First-principles data

With r2SCAN-L, we obtain for ScTa6Nb2 [Immm] (remark: doubtful: it includes the strain energy of another functional's geometry) an enthalpy of mixing ΔH_mix from the I4/mmm end members ScNb8 and ScTa8 of 5.325 meV atom⁻¹.